## AgIn2Na3 (Fd-3m, no. 227)
r2SCAN meta-GGA results
reflectance (450 nm): 60 %
reflectance (550 nm): 56 %
reflectance (633 nm): 67 %
reflectance (650 nm): 68 %

## Au6InSn (I4/mmm)
r2SCAN meta-GGA results
width of hyperbolic range: 0.00 eV
mean interband ε2 from 800 to 2500 nm: 33

## AlAs3Ca2Pt7 (I-4m2, no. 119)
r2SCAN meta-GGA results
remark: metallic, and in good metals electrons carry most of the heat
bulk over shear modulus: 3.26
longitudinal sound speed: 4.12 km/s
transverse sound speed: 1.92 km/s
mean sound speed: 2.17 km/s
Debye temperature: 246 K
minimum lattice thermal conductivity: 0.65 W/(m K)

## LaGdO2Te (I4mm)
r2SCAN meta-GGA results
electrons per atom (filled shells, Gd 4f): 7.1
band centre from the valence band top (filled shells, Gd 4f): -4.49 eV
electrons per atom (filled shells, O 2p): 4.7
band centre from the valence band top (filled shells, O 2p): -3.59 eV
electrons per atom (filled shells, Te 5s): 1.7
band centre from the valence band top (filled shells, Te 5s): -10.13 eV